Crystal	Space group	System	Method	Remark	Result
yttrium tungsten fluoride YWF₆	Fm3̄m, cubic	+1% biaxial strain in the (001) plane, other dimensions held	CHGNet 0.3.0 (machine-learned potential)	-	energy relative to the unstrained cell 3.130 meV/atom; mean in-plane stress, positive in tension 2.328 GPa
Hg₂Cd₃S₃Te₂	I4̄m2, tetragonal	+2.4% uniaxial strain along [001], other dimensions held	SevenNet-0 (machine-learned potential)	-	energy relative to the unstrained cell 2.934 meV/atom; uniaxial stress, positive in tension 1.283 GPa
Sb₂Te₃	R3̄c, rhombohedral	-1% uniaxial strain along [1-100]	TM	-	energy relative to the unstrained cell -5.902 meV/atom; uniaxial stress, positive in tension 0.562 GPa
cubic Ti₂MgO₄	-	-3.6% biaxial strain in the (111) plane	PET-OMat-S (machine-learned potential)	-	energy relative to the unstrained cell 22.35 meV/atom; mean in-plane stress, positive in tension -9.049 GPa
TlGaSSe	P63mc	+3.6% uniaxial strain along [11-20], other dimensions held	r²SCAN+D3(BJ)	-	energy relative to the unstrained cell 7.227 meV/atom; uniaxial stress, positive in tension 2.485 GPa
Hf-Zr-Rh compound HfZr₂Rh₃	Immm, orthorhombic	-1% biaxial strain in the (001) plane	SevenNet-0 (machine-learned potential)	-	energy relative to the unstrained cell 1.541 meV/atom; mean in-plane stress, positive in tension -1.319 GPa
Ba-Cu-Sn-Bi compound Ba₂Cu₄Sn₃Bi	P4̄m2, tetragonal	+2% biaxial strain in the (100) plane, other dimensions held	HSE06	-	energy relative to the unstrained cell 7.401 meV/atom; mean in-plane stress, positive in tension 2.261 GPa
Cu7PtAu	Imm2	+2.4% biaxial strain in the (100) plane, other dimensions held	EAM (force field)	-	energy relative to the unstrained cell 8.722 meV/atom; mean in-plane stress, positive in tension 4.483 GPa
magnesium iridium oxide Mg₃IrO₆	R3̄, rhombohedral	+2% biaxial strain in the (0001) plane	MACE-MPA-0 (machine-learned potential)	-	energy relative to the unstrained cell 5.409 meV/atom; mean in-plane stress, positive in tension 3.788 GPa
HfSiO4	I41/amd	-0.5% uniaxial strain along [001]	HSE06	-	energy relative to the unstrained cell 0.387 meV/atom; uniaxial stress, positive in tension -2.141 GPa
Ru-Pt compound Ru₇Pt	Fmm2, orthorhombic	+1% uniaxial strain along [010]	GFN1-xTB (tight binding)	-	energy relative to the unstrained cell 1.756 meV/atom; uniaxial stress, positive in tension 3.034 GPa
Zn₆MgS₆Se	R3m, rhombohedral	-1% biaxial strain in the (0001) plane	PET-OMat-S+D3(BJ) (machine-learned potential)	-	energy relative to the unstrained cell 1.763 meV/atom; mean in-plane stress, positive in tension -1.424 GPa
Ta-Fe-Al-Ga compound Ta₆FeAlGa	P6̄, hexagonal	+1% uniaxial strain along [0001]	PET-MAD-S 1.6 (machine-learned potential)	-	energy relative to the unstrained cell 0.471 meV/atom; uniaxial stress, positive in tension 1.090 GPa
C₃H₅N₃O₈	Cmc2₁, orthorhombic	-1.5% biaxial strain in the (001) plane, other dimensions held	r²SCAN+D3(BJ)	-	energy relative to the unstrained cell 0.634 meV/atom; mean in-plane stress, positive in tension -0.717 GPa
Pt-Pd compound Pt₂Pd₅	C2/m, monoclinic	+2% biaxial strain in the (001) plane	EAM (force field)	-	energy relative to the unstrained cell 8.385 meV/atom; mean in-plane stress, positive in tension 4.309 GPa
SrO	P63/mmc	+1% biaxial strain in the (11-20) plane	PET-OMat-S+D3(BJ) (machine-learned potential)	-	energy relative to the unstrained cell 2.120 meV/atom; mean in-plane stress, positive in tension 1.945 GPa
nickel selenide Ni₂Se₃	R3̄, rhombohedral	-1.5% biaxial strain in the (0001) plane, other dimensions held	PET-MAD-S 1.6 (machine-learned potential)	-	energy relative to the unstrained cell 5.051 meV/atom; mean in-plane stress, positive in tension -3.167 GPa
tetragonal ZrO₂	-	+0.75% shear strain between [001] and [110]	MS1	-	energy relative to the unstrained cell 0.047 meV/atom; shear stress 0.133 GPa
Li4UO5	I4/m	+1.5% biaxial strain in the (001) plane	r²SCAN+rVV10+SOC	-	energy relative to the unstrained cell 2.251 meV/atom; mean in-plane stress, positive in tension 2.352 GPa
strontium tin oxide Sr₂SnO₄	P4₂/ncm, tetragonal	+0.5% uniaxial strain along [001]	rigid-ion Morse (force field)	doubtful	energy relative to the unstrained cell 0.191 meV/atom; uniaxial stress, positive in tension 0.826 GPa
Ba-Mg-Au compound BaMgAu	P6̄2m, hexagonal	-1.5% uniaxial strain along [11-20]	PBEsol	-	energy relative to the unstrained cell 0.530 meV/atom; uniaxial stress, positive in tension -0.371 GPa
Hg₂Cd₃Se₂Te₃	Cm, monoclinic	+0.8% biaxial strain in the (001) plane	PBEsol	doubtful: it relaxed to a cell whose proportions differ from the given one's by over 8%	energy relative to the unstrained cell 0.863 meV/atom; mean in-plane stress, positive in tension 0.613 GPa
Ta-Rh-Co-Pt compound TaRhCoPt	Pmmm, orthorhombic	-0.5% uniaxial strain along [001]	SevenNet-0 (machine-learned potential)	-	energy relative to the unstrained cell 0.213 meV/atom; uniaxial stress, positive in tension -0.955 GPa
C4H6Cl10Ge4	P-1	+1% uniaxial strain along [010]	r²SCAN+D3(BJ)-ATM	-	energy relative to the unstrained cell 0.028 meV/atom; uniaxial stress, positive in tension 0.035 GPa
molybdenum nitride MoN	P6₃/mmc, hexagonal	+1.5% shear strain between [0001] and [11-20]	MACE-MPA-0 (machine-learned potential)	-	energy relative to the unstrained cell 1.359 meV/atom; shear stress 2.921 GPa
Ta-Nb-Mo-Al compound TaNb₃Mo₃Al	R3, rhombohedral	+1.5% biaxial strain in the (11-20) plane	MACE-MPA-0 (machine-learned potential)	-	energy relative to the unstrained cell 5.565 meV/atom; mean in-plane stress, positive in tension 3.445 GPa
W-Mo compound W₃Mo₄	Fmm2, orthorhombic	+1.6% uniaxial strain along [001]	MACE-MPA-0 (machine-learned potential)	-	energy relative to the unstrained cell 4.146 meV/atom; uniaxial stress, positive in tension 5.205 GPa
potassium gold phosphide KAu₂P	I4̄2d, tetragonal	+0.75% biaxial strain in the (001) plane	MACE-MPA-0 (machine-learned potential)	doubtful	energy relative to the unstrained cell 0.146 meV/atom; mean in-plane stress, positive in tension 0.097 GPa
Mg-Ti-Fe compound MgTiFe₄	F4̄3m, cubic	+0.5% uniaxial strain along [111]	PBEsol	doubtful	energy relative to the unstrained cell 0.227 meV/atom; uniaxial stress, positive in tension 1.282 GPa
hafnium zirconium oxide HfZrO₄	P4̄m2, tetragonal	+2.4% biaxial strain in the (001) plane, other dimensions held	PET-OMat-S (machine-learned potential)	-	energy relative to the unstrained cell 22.32 meV/atom; mean in-plane stress, positive in tension 12.33 GPa
Cd2ZnSSe2	Cmc21	+2.4% uniaxial strain along [100], other dimensions held	Stillinger-Weber (force field)	-	energy relative to the unstrained cell 4.488 meV/atom; uniaxial stress, positive in tension 2.373 GPa
MnCo7	Fm-3m	+1% biaxial strain in the (110) plane, other dimensions held	MEAM (force field)	-	energy relative to the unstrained cell 2.994 meV/atom; mean in-plane stress, positive in tension 4.218 GPa